Simulation summary

When the DyNiSb2 (100) surface in #129 (film 4.3 angstroms in thickness) is calculated with GGA-PBEsol, the net magnetization is 1.15 μ_B/atom.
We ran GGA-PBEsol on Cu2In3GaTe8 in #22 and found that its density of states within about 0.4 eV of the Fermi energy is 0.561 states/eV per atom and its alloy formation enthalpy from the P-42m parent compounds CuGa2Te4 and CuIn2Te4 is 3.870 meV atom⁻¹.
We ran r²SCAN on the InAl3As2Sb2 (11-20) surface in #156 (film 10.6 angstroms in thickness) and found that its IP is 5.01 eV.
When a nitrogen substitutional on oxygen (N_O) (site 3 of 7) in GeSi4O10 in #8 (1 out of 20) is calculated with SevenNet-0+D3(BJ) (machine-learned potential), the substitutional energy is 5.27 eV.
We ran HSE06+D3(BJ) on an ultrathin sheet of HfTiV2Se8 in #12 (1 monolayer) and found that its net magnetization is 0.22 μ_B/atom.
We ran HSE on Zr2TiMoC4 in #2 and found that its density of states within about 0.4 eV of the Fermi energy is 0.263 states/eV per atom.
When Zr2W2C3 in R-3m is calculated with HISS, the density of states within about 0.4 eV of the Fermi energy is 0.229 states/eV per atom.
When the neutral hydrogen interstitial (H_i) in LiScAs2O7 in #5 (33-atom supercell) is calculated with r²SCAN+D3(BJ), the total spin moment m_s of the cell is 1 Bohr magnetons and the largest on-site spin moment is 0.161 Bohr magnetons.
When neutral antisite K on the Rb sublattice (site 1 of 3) in Rb₃KAg₂P₂ in Pm (32-atom supercell, elemental reference states) is calculated with BLYP (remark: doubtful: it includes the strain energy of another functional's geometry), the E_form is -0.18 eV.
When neutral interstitial arsenic (As_i) in InAl5PAs5 in #156 (48-atom supercell, referenced to the pure elements) is calculated with GGA-PBEsol, the E_form is 2.39 eV.
We ran GGA-PBEsol on a bismuth substitutional on germanium (Bi_Ge) in BaSrGeSe4 in #11 (1 out of 4) and found that its substitutional energy is 1.73 eV.
We ran r²SCAN+rVV10 on PbBi2Po4 in #166 and found that its lattice constant a is 4.546 Å and its lattice parameter c is 42.91 Å.
We ran TM on a neutral Sn interstitial in Sn2SiGe2 in P1 (30-atom cell, from the pure elements) (remark: doubtful: it includes the strain energy of another functional's geometry) and found that its E_form is 1.89 eV.
We ran HSE on Mg2NF in Fd-3m and found that its E_f is -1.80 eV per atom.
We ran LDA+U on Mn substituting for Zn in LiNbO3-type ZnTiO3 in R3c (25% Mn) and found that its total spin moment m_s of the cell is 5 Bohr magnetons and its largest on-site spin moment is 4.043 Bohr magnetons.
We ran r²SCAN on Mg2CdZn3S6 in Cm and found that its lattice constant a is 20.55 Å, its b-axis length is 3.924 Å and its lattice parameter c is 6.402 Å.
We ran HSE on the (11-20) surface of CaHgO2 in P63/mmc (3.6 Å film) and found that its surface formation energy is 0.43 J/m2.
When a molybdenum substitutional on tungsten (Mo_W) (15-fold site) in W3CoB3 in #63 (1 out of 18) is calculated with r²SCAN, the lattice constant a is 3.167 Å, the b-axis length is 8.410 Å, the lattice parameter c is 10.73 Å, the doped-site bond distance d_avg, averaged over the 15 nearest neighbours is 2.602 Å and the lattice volume change on a per-atom basis is -0.021 %.
We ran TM on MnHg15S16 in #217 and found that its largest on-site spin moment is 4.233 Bohr magnetons.
We ran r²SCAN on Y2Co3AlGe4 in #115 (remark: doubtful: the cells may be in different spin or electronic states, so their differences needn't come from the stated change) and found that its lattice constant a is 4.021 Å and its lattice parameter c is 10.07 Å.
We ran HISS on a lithium substitutional on zinc (Li_Zn) (next to 2 Sc, 2 Y and 10 Zn) in YScZn6 in #123 (1 out of 24) and found that its density of states within about 0.4 eV of the Fermi energy is 0.231 states/eV per atom.
When a nitrogen substitutional on phosphorus (N_P) (site 5 of 6) in TaNb3AsP3 in #8 (1 out of 12) is calculated with r²SCAN+SOC, the density of states within about 0.4 eV of the Fermi energy is 0.213 states/eV per atom.
We ran v2-sregTM on a neutral Mo vacancy in MoRu4Al3 in I4/mmm (32-atom cell) (remark: doubtful) and found that its density of states within about 0.4 eV of the Fermi energy is 0.648 states/eV per atom.
When the AuCuSn2 (10-10) surface in #164 (film 7.3 angstroms in thickness) is calculated with HSEsol, the density of states within about 0.2 eV of the Fermi energy is 0.435 states/eV per atom.